[DFT (r2SCAN)] InTi8 (#139): density of states within about 0.2 eV of the Fermi level = 1.063 states/eV per atom
[DFT (r2SCAN)] CuTi2Sb3 (P-4m2), As substituting for Sb (5-fold site), 1 in 12: lattice constant a = 3.769 Å, lattice constant c = 8.230 Å, mean distance from the doped site to its 5 nearest neighbours = 2.729 Å, change in volume per atom = -1.375 %